Calculated properties

Task: estimate the HSE06 with spin–orbit coupling result for the interface of Ga0.8125Al0.1875N with In0.1875Al0.3125Ga0.5N, strained to Ga0.8125Al0.1875N (0001).
Answer: conduction band offset of In0.1875Al0.3125Ga0.5N with respect to Ga0.8125Al0.1875N -0.375 eV, theoretical band gap of Ga0.8125Al0.1875N 3.60 eV and theoretical band gap of In<sub>0.1875</sub>Al<sub>0.3125</sub>Ga<sub>0.5</sub>N 3.09 eV